ωB97M-V//ωB97X-D3(BJ) run on gas-phase dissociative electron attachment e⁻ + MoCl5(NHMe) → MoCl4(NHMe)⁻ + Cl (remark: not checked against measurements; far from the other functionals) finished: thermochemical threshold energy at 0 K = -2.86 eV
CCSD(T)//ωB97X-D3(BJ) run on RuI2⁺ + O + 2e⁻ channel in electron ionization of gaseous RuOI2 (remark: not checked against measurements; some of this molecule's thresholds have a large triples correction; a ground state's spin is unsure) finished: thermochemical threshold energy at 0 K = 13.39 eV